Computed values

B3LYP-D4/C-PCM with no outer waters run on aqueous [Sn(C6H4O2)(OH)2]²⁻, distorted seesaw, singlet, ligand bound by 2 phenolic O; ligand, in any protonation state: catecholate finished: shortest bond length from Sn to the ligand's phenolic O = 2.181 Å, longest bond length from Sn to the ligand's phenolic O = 2.423 Å, d_min(Sn–OH) = 2.143 Å, longest Sn–OH bond length = 2.230 Å